{"formula": "α-bismuth selenide", "case": "selenium-site antimony (SbSe), at the 6c position, 3 × Bi at ⟨d⟩ = 2.85 Å", "xc": "HSE", "remark": "spin-orbit coupling matters here, and is left out; an unsure finite-size correction; this method missed its lab check", "transition level (5+/1-) above Ev [eV]": 0.32, "transition level (5+/1-) below Ec [eV]": 0.51}